| Formula | Symmetry | System | Functional | Binding energy (positive if they attract) (Ga_Si(-1) + Fe_i(+1) + h⁺ → Ga_Si–Fe_i(+1)) [eV] | Binding energy (positive if they attract) (Ga_Si(-1) + Fe_i(+1) → Ga_Si–Fe_i(0)) [eV] |
|---|---|---|---|---|---|
| diamond cubic Si | Fd-3m | Ga on Si's site next to interstitial Fe | HSE06 | 0.81 | 0.58 |